Q: What does r2SCAN+rVV10 give for Rb3CeAc2Te6 (space group C2/m)?
A: The electron DOS effective mass is 14 m0, the conduction-band effective DOS at 300 K is 1.4e+21 cm⁻³, the energy offset of the next same-spin conduction band is 0.00 eV, the spin splitting between the conduction band edges is 0.27 eV, the effective hole mass for density of states calculations is 18 m0 and the effective density of states for holes at T = 300 K is 1.9e+21 cm⁻³.

Task: estimate the r2SCAN+rVV10 result for C₁₅H₂₁N₂P (space group P1̄).
Answer: electron DOS effective mass 6.2 m0, conduction-band effective DOS at 300 K 3.9e+20 cm⁻³, E_CB2 − E_CB1 0.02 eV, effective mass of a hole (m*_h) 31 m0, effective hole mass for density of states calculations 13 m0 and effective density of states for holes at T = 300 K 1.2e+21 cm⁻³

Q: What does r2SCAN+U give for CoGaAlO4 (space group P4122)?
A: The electron DOS effective mass is 0.37 m0, the conduction-band effective DOS at 300 K is 5.7e+18 cm⁻³, the energy offset of the next same-spin conduction band is 0.11 eV, the effective mass of a hole (m*_h) is 13 m0, the effective hole mass for density of states calculations is 7.2 m0 and the effective density of states for holes at T = 300 K is 4.9e+20 cm⁻³.

Q: What does r2SCAN give for silver metaphosphate (space group P2₁/c)?
A: The electron DOS effective mass is 0.56 m0, the conduction-band effective DOS at 300 K is 1.1e+19 cm⁻³, the E_CB2 − E_CB1 is 1.13 eV, the effective mass of a hole (m*_h) is 4.0 m0, the effective hole mass for density of states calculations is 7.3 m0 and the effective density of states for holes at T = 300 K is 4.9e+20 cm⁻³.

Q: What does r2SCAN give for LaAsP (space group P21/c)?
A: The electron DOS effective mass is 0.83 m0, the conduction-band effective DOS at 300 K is 1.9e+19 cm⁻³, the E_CB2 − E_CB1 is 0.00 eV, the effective mass of a hole (m*_h) is 0.58 m0, the effective hole mass for density of states calculations is 0.90 m0 and the effective density of states for holes at T = 300 K is 2.1e+19 cm⁻³.

Q: What does r2SCAN+U give for iron phosphate (space group C222₁)?
A: The electron DOS effective mass is 22 m0, the conduction-band effective DOS at 300 K is 2.6e+21 cm⁻³, the energy offset of the next same-spin conduction band is 0.01 eV, the effective mass of a hole (m*_h) is 3.1 m0, the effective hole mass for density of states calculations is 4.3 m0 and the effective density of states for holes at T = 300 K is 2.2e+20 cm⁻³.

Task: estimate the r2SCAN result for Ba1 C4 O12 Zn3 (space group R32).
Answer: electron DOS effective mass 1.8 m0, conduction-band effective DOS at 300 K 6.1e+19 cm⁻³, E_CB2 − E_CB1 0.67 eV, effective mass of a hole (m*_h) 3.5 m0, effective hole mass for density of states calculations 3.6 m0 and effective density of states for holes at T = 300 K 1.7e+20 cm⁻³

Task: estimate the r2SCAN+rVV10 result for H3 K1 Li2 O3 (space group P2₁/m).
Answer: electron DOS effective mass 0.54 m0, conduction-band effective DOS at 300 K 1e+19 cm⁻³, E_CB2 − E_CB1 1.86 eV, effective mass of a hole (m*_h) 5.9 m0, effective hole mass for density of states calculations 10 m0 and effective density of states for holes at T = 300 K 8.2e+20 cm⁻³